Computed values

With r2SCAN+rVV10, we obtain for parallel-stacked bilayer InSe switched from AbbA BccB to AbbA CaaC by interlayer sliding (compressive normal stress of 0.5 GPa across the layers, letters run bottom to top, capital letters denote anions) (remark: not checked against measurements) a 2D elastic constant C11 of one layer of 59.9 N/m and a 2D elastic constant C12 of one layer of 17.5 N/m. With r2SCAN+rVV10, we obtain for antiparallel BL PtS₂ in the AbC AcB → AbC BaC sliding transition (compressive normal stress of 4 GPa across the layers, letters run bottom to top, capital letters denote anions) (remark: not checked against measurements) a 2D elastic constant C11 of one layer of 96.4 N/m and a 2D elastic constant C12 of one layer of 26.7 N/m. With DFT (LDA), we obtain for an antiparallel bilayer of ZrSe2 sliding from AbC AcB to AbC BaC stacking (at +2% biaxial strain, sites lettered from the bottom, anions in capitals) (remark: not checked against measurements) a 2D elastic constant C11 of one layer of 62.2 N/m and a 2D elastic constant C12 of one layer of 9.4 N/m. With r2SCAN+rVV10, we obtain for parallel-stacked bilayer BN sliding from the Ab Bc to the Ab Ca configuration (compressive normal stress of 2 GPa across the layers, letters run bottom to top, capital letters denote anions) (remark: not checked against measurements) a 2D elastic constant C11 of one layer of 304.7 N/m and a 2D elastic constant C12 of one layer of 64.7 N/m. Calculations on parallel bilayer MoS₂ on the sliding pathway with initial state AbA BcB and final state AbA CaC (stacking sequence read from the bottom up, capital letters denote anions) with DFT (LDA) (remark: not checked against measurements) yield a 2D elastic constant C11 of one layer of 146.7 N/m and a 2D elastic constant C12 of one layer of 33.5 N/m. Calculations on an antiparallel bilayer of HfS2 sliding from AbC AcB to AbC BaC stacking (under a vertical pressure of 2 GPa, sites lettered from the bottom, anions in capitals) with r2SCAN+rVV10 (remark: not checked against measurements) yield a 2D elastic constant C11 of one layer of 90.8 N/m and a 2D elastic constant C12 of one layer of 16.0 N/m. With DFT (LDA), we obtain for an antiparallel bilayer of PtSe2 sliding from AbC AcB to AbC BaC stacking (under a vertical pressure of 2 GPa, sites lettered from the bottom, anions in capitals) (remark: not checked against measurements) a 2D elastic constant C11 of one layer of 75.3 N/m and a 2D elastic constant C12 of one layer of 20.8 N/m. Calculations on antiparallel BL SnSe₂ in the AbC AcB → AbC BaC sliding transition (compressive normal stress of 4 GPa across the layers, letters run bottom to top, capital letters denote anions) with DFT (LDA) (remark: not checked against measurements) yield a 2D elastic constant C11 of one layer of 67.7 N/m and a 2D elastic constant C12 of one layer of 17.0 N/m. With DFT (LDA), we obtain for a bilayer of α-In2Se3-type In2S3 (fourfold side up) on α-In2Se3-type In2S3 (fourfold side down) sliding from AbBcA BaCcB to AbBcA CbAaC stacking (sites lettered from the bottom, anions in capitals) (remark: not checked against measurements) a 2D elastic constant C11 of one layer of 82.9 N/m and a 2D elastic constant C12 of one layer of 33.3 N/m.